formula; case; theory; shortest O(adsorbate)-Ir(surface) bond length [Å]; largest change in O-H bond length on adsorption [Å]
H2O adsorbate on the clean (111) surface of iridium; non-dissociative adsorption, θ = 0.98 nm⁻²; r²SCAN+rVV10; 2.26; 0.010